We ran RPBE//r2SCAN+rVV10 on the reaction O-TaCl4* + H → O-TaCl3* + HCl (ligand's removal by a hydrogen atom; following O-H* + TaCl5 → O-TaCl4* + HCl; the grafted Ta is bonded to one O and one OH of the surface) on α-cristobalite SiO2(101) with 4.9 single silanols per nm² (1.63 nm² cell) (remark: not checked against measurements; no other adsorption site was searched) and found that its pre-reaction adsorption energy (negative = energetically favorable) is 0.04 eV. When the etch step (*Si)2SiBr2 + HBr(g) → (*Si)SiBr3 + *SiH (HBr breaking the Si-Si back bond; once the site has reacted with 1 HBr) on Si(100)-(2×1):Br with one Br on each dimer atom (1.18 nm² cell) is calculated with r2SCAN+rVV10 (remark: not checked against measurements; includes the strain of a crowded layer), the adsorption energy of the reactant in the initial state, negative when bound is -0.24 eV and the energy of the product relative to the separated reactants is -0.25 eV.